| crystal | case | method | remark | mean Bader charge before the modification (surface O bonded to 1 H of the added atoms) [e] | mean Bader charge after the modification (surface O bonded to 1 H of the added atoms) [e] | mean length of the intact back bonds to Hf before the modification (surface O bonded to 1 H of the added atoms) [Å] | mean length of the intact back bonds to Hf after the modification (surface O bonded to 1 H of the added atoms) [Å] |
|---|---|---|---|---|---|---|---|
| rearranged F-containing amorphous HfO2 after adsorption of 6.7 HF/nm² | surface unit cell of 1.20 nm² | r²SCAN+rVV10 | a rebuilt layer, which a real surface needn't reach; one patch of a glass that a learned potential made | -1.34 | -1.30 | 2.098 | 2.111 |